With DFT-r2SCAN, we obtain for Sc2MgIn5 [Pbam] a shear modulus of 40.8 GPa, a Young's modulus of 101 GPa, a Poisson ratio of 0.24, a density of 6.45 g/cm³, a hydrostatic bulk modulus of 66.2 GPa and a universal anisotropy index of 0.03.
Calculations on monoclinic V₂SrO₆ [C2/c] with DFT-r2SCAN yield a shear modulus of 10.9 GPa, a Young's modulus of 29.1 GPa, a Poisson ratio of 0.33, a density of 2.98 g/cm³, a hydrostatic bulk modulus of 28.0 GPa and a universal anisotropy index of 11.
Calculations on tetragonal AlInCu₂S₄ [I-42m] with DFT-r2SCAN yield a shear modulus of 32.0 GPa, a Young's modulus of 84.9 GPa, a Poisson ratio of 0.33, a density of 4.19 g/cm³, a hydrostatic bulk modulus of 81.4 GPa and a universal anisotropy index of 0.92.
Calculations on tetragonal Ir₅VSc₂B₂ [P4/mbm] with DFT-r2SCAN yield a shear modulus of 121 GPa, a Young's modulus of 313 GPa, a Poisson ratio of 0.29, a density of 13.9 g/cm³, a hydrostatic bulk modulus of 252 GPa and a universal anisotropy index of 0.08.
With DFT-r2SCAN, we obtain for cubic AlCo₂₈ [I-43m] a shear modulus of 68.9 GPa, a Young's modulus of 187 GPa, a Poisson ratio of 0.36, a density of 8.79 g/cm³, a hydrostatic bulk modulus of 216 GPa and a universal anisotropy index of 0.54.
Calculations on tetragonal CuBaTe₂ [P4/nmm] with r2SCAN+rVV10 yield a shear modulus of 15.7 GPa, a Young's modulus of 41.9 GPa, a Poisson ratio of 0.33, a density of 6.24 g/cm³, a hydrostatic bulk modulus of 40.9 GPa and a universal anisotropy index of 1.4.
With r2SCAN+rVV10, we obtain for orthorhombic HoTe₃ [Cmcm] a shear modulus of 25.0 GPa, a Young's modulus of 63.8 GPa, a Poisson ratio of 0.27, a density of 7.69 g/cm³, a hydrostatic bulk modulus of 41.9 GPa and a universal anisotropy index of 2.1.
Calculations on Fe2MnAl [P4mm] with DFT-r2SCAN yield a shear modulus of 49.9 GPa, a Young's modulus of 131 GPa, a Poisson ratio of 0.31, a density of 6.30 g/cm³, a hydrostatic bulk modulus of 116 GPa and a universal anisotropy index of 5.8.
Calculations on tetragonal Ni₄Zr₃Sb₂As₂ [I-42m] with DFT-r2SCAN yield a shear modulus of 67.3 GPa, a Young's modulus of 170 GPa, a Poisson ratio of 0.27, a density of 7.25 g/cm³, a hydrostatic bulk modulus of 122 GPa and a universal anisotropy index of 0.02.
Calculations on orthorhombic Cu₃Ca₂P₄ [Ibam] with DFT-r2SCAN yield a shear modulus of 56.4 GPa, a Young's modulus of 139 GPa, a Poisson ratio of 0.23, a density of 4.36 g/cm³, a hydrostatic bulk modulus of 86.1 GPa and a universal anisotropy index of 0.27.
Calculations on triclinic PdK₄As₂S₈ [P-1] with r2SCAN+rVV10 yield a shear modulus of 9.6 GPa, a Young's modulus of 24.6 GPa, a Poisson ratio of 0.28, a density of 2.82 g/cm³, a hydrostatic bulk modulus of 18.5 GPa and a universal anisotropy index of 1.3.
With DFT-r2SCAN, we obtain for orthorhombic ZnSr₂O₃ [Pnma] a shear modulus of 53.2 GPa, a Young's modulus of 135 GPa, a Poisson ratio of 0.27, a density of 5.47 g/cm³, a hydrostatic bulk modulus of 96.0 GPa and a universal anisotropy index of 0.10.